Calculated properties

Task: estimate the r²SCAN ΔSCF on r²SCAN+rVV10 geometries result for a surface N atom (bonded to 3 Al, and to Ti of the adsorbate; 0.2 Å above the adsorbate-free surface's top heavy atom) beside the adsorbed product of the step Ti(NMe2)4 → Ti(NMe2)3* + NMe2* on bare AlN(10-10) surface (coverage 1.08 per nm²) (remark: its lab check passed, but had no case like this; the product may have lower forms).
Answer: E_B(N 1s) (adsorbate-free surface E_vac = 0, calibrated to one experimental line) 401.43 eV, N 1s core-level shift with respect to the substrate line 0.32 eV, initial-state part of BE(N 1s) − BE(substrate N 1s) 0.83 eV and N 1s final-state shift vs. the substrate line -0.51 eV

Task: estimate the r2SCAN result for tetragonal tin dioxide (P4_2/mnm) (rutile-type structure, in shear on (110) along [001], other stresses relaxed).
Answer: elastic strain energy per atom at a shear strain of 1.4% 0.7 meV per atom, elastic strain energy per atom at a shear strain of 3.5% 4.6 meV per atom, elastic strain energy per atom at a shear strain of 7% 18.3 meV per atom, elastic strain energy per atom at a shear strain of 10.5% 40.9 meV per atom, elastic strain energy per atom at a shear strain of 14% 72.2 meV per atom and elastic strain energy per atom at a shear strain of 17.5% 111.4 meV per atom

Q: What does B3LYP-D4/C-PCM give for Si(SiH3)3-SiH3 + CH3CO3H + HF in water, oxidation at the Si-Si bond (cluster model of silicon) (3 further explicit waters, etchant at 1 mol/L, its parts already together, multistep oxidation) (remark: this method missed its lab check)?
A: The rise in G at 25 °C evaluated between the same two points as the ωB97M-V barrier is 111.9 kJ mol⁻¹.

Q: What does DD-PBE0 give for interstitial F in amorphous In-Ga oxide (In:Ga = 3:1) (remark: a learned potential made the glass; not checked against measurements; a lower hop is often missed; one hop doesn't show how mobile it is)?
A: The σ_site of the lowest single-jump barrier for F migration, charge -1 is 0.44 eV.